Computed values

When IrCoNi2Al4 [Amm2] is calculated with OFR2, the net moment is 0.09 μB/atom.

We ran PET-MAD-S 1.6 (machine-learned potential) on monoclinic Ag₄Ge₂S₄SeTe [#8] (biaxial ε_∥ = -1%, (001) plane) and found that its energy relative to the unstrained cell is 1.132 meV/atom and its mean in-plane stress, positive in tension is -0.700 GPa.

We ran optB88-vdW on triclinic C₇H₅NO₅ [#2] (biaxial ε_∥ = +0.8%, (100) plane) and found that its computed smallest direct gap is 2.597 eV.

When cubic intermetallic BeZrIrAl [#216] is calculated with WC, the lowest optical phonon at the zone centre (negative if imaginary) is 162.3 cm⁻¹.

When monoclinic intermetallic ZrNbIr₁₀ [#12] is calculated with r²SCAN, the energy of formation is -0.44 eV/atom.

When rhombohedral BaCa₂CdSnZn₂ [#160] is calculated with r²SCAN, the energy of formation is -0.38 eV/atom.

When cubic intermetallic V₆OsCo [#200] is calculated with LDA, the density of states within about 0.2 eV of the Fermi level is 0.894 states/eV per atom.

When VFe [P4/mmm] is calculated with LDA, the energy of formation is -0.22 eV/atom.

We ran PBEsol on trigonal PtAuAs₂ (platinum gold arsenide) [#164] and found that its energy of formation is -0.10 eV/atom.

We ran HSE06+D3(BJ) on trigonal La₂SnBr₂ (lanthanum tin bromide) [#164] and found that its computed band gap is 0.39 eV.

We ran SevenNet-l3i5 (machine-learned potential) on tetragonal AgCu₂BiSe₄ (silver copper bismuth selenide) [#121] and found that its energy of formation is -0.17 eV/atom.

When rhombohedral BaGa₂O₇P₂ [#155] is calculated with SevenNet-l3i5 (machine-learned potential) (remark: doubtful: the cell's symmetry or starting geometry may have kept it from a lower structure), the energy of formation is -1.99 eV/atom.

When trigonal Cd₂SnSe₃ (cadmium tin selenide) [#164] is calculated with r²SCAN, the density of states within about 0.2 eV of the Fermi level is 0.078 states/eV per atom.

When orthorhombic CaMgCu₄O₆ (calcium magnesium copper oxide) [#25] is calculated with HSE06, the computed band gap is 0.00 eV.

When orthorhombic intermetallic TaV₂Ni₆Cd₃ [#65] is calculated with PET-OMat-S (machine-learned potential), the bulk modulus is 136 GPa.

When cubic Sn₇Te (tin telluride) [#225] is calculated with MACE-MPA-0 (machine-learned potential), the bulk modulus is 48 GPa.

When VS2 [P-6m2] is calculated with HSE06+D3(BJ), the largest spin moment on one atom is 1.139 μB.

When orthorhombic UVC₂ (uranium vanadium carbide) [#62] is calculated with r²SCAN, the computed band gap is 0.00 eV.

We ran r²SCAN on rhombohedral MgSe₅Te₂Zn₆ [#160] (under biaxial strain of +1.6% in the (0001) plane, other dimensions fixed) and found that its mean distance to the nearest neighbour is 2.516 Å, its shortest distance from Te to its first shell of neighbours is 2.608 Å and its longest distance from Te to its first shell of neighbours is 2.702 Å.

We ran HISS on tetragonal intermetallic Ca₃Ag₂Ga [#123] (biaxial ε_∥ = +1%, (100) plane) and found that its computed band gap is 0.00 eV.

When cubic AsO₂ [#229] is calculated with TASK, the density of states within about 0.4 eV of the Fermi level is 0.417 states/eV per atom.

When orthorhombic intermetallic CoCuAl₂ [#67] is calculated with PBEsol, the energy of formation is -0.41 eV/atom.

When monoclinic B₂Ge₂H₁₂N₂ [#14] is calculated with rVV10, the energy of formation is -0.14 eV/atom.

When Co4Ni3 [I4/mmm] is calculated with PBEsol, the net moment is 1.20 μB/atom.

We ran MGGAC on CH7Al3O [P-1] (on the lattice of CH7Ga3O) and found that its mean electron mass is 1.57 m_e.

When CuAgB2Se4 [I-4] (+1.5% biaxial strain in the (001) plane) is calculated with HSE06, the strain normal to the (001) plane is -1.930 %.

When tetragonal intermetallic Nb₄Al₃ [#139] (biaxial ε_∥ = -3%, (001) plane) is calculated with PBEsol, the density of states within about 0.2 eV of the Fermi level is 0.924 states/eV per atom, the energy relative to the unstrained cell is 25.89 meV/atom and the mean in-plane stress, positive in tension is -8.024 GPa.

When tetragonal intermetallic Co₄Pd₄PtNi₄ [#87] is calculated with PET-OMat-S (machine-learned potential), the energy of formation is 0.03 eV/atom.

We ran HSE06 on cubic Cs₂AuIrCl₆ (cesium gold iridium chloride) [#225] and found that its energy of formation is -1.11 eV/atom.

We ran mBJ on AlBNP [C2/m] (at 5 GPa) and found that its mean electron mass is 0.61 m_e.

We ran MACE-MPA-0+D3(BJ) (machine-learned potential) on monoclinic As₆S₂Te₇ [#12] and found that its lowest optical phonon at the zone centre (negative if imaginary) is -86.23 cm⁻¹.

We ran AM05 on rhombohedral LiOsCl₆ (lithium osmium chloride) [#166] (under 1 GPa) and found that its volume is 26.9 Å³/atom.